DFT results

Q: What does GGA-PBE give for Pb₂MoWO₈ (I-4) (-3% [110] uniaxial strain)?
A: The computed band gap is 2.85 eV.

Task: estimate the PET-OMat-S (machine-learned potential) result for SnSi₃ (P-4m2) (+3% isotropic strain within the (001) plane) (remark: without LO-TO splitting).
Answer: top zone-centre optical mode 421 cm^-1